Within DFT-r2SCAN, the (100) surface of BaPtAuAl5 (Imm2) (ending in BaPtAuAl5 over BaPtAuAl5) is found to have an average surface stress (f$_{xx}$ + f$_{yy}$)/2 (positive in tension) of 1.8 N/m.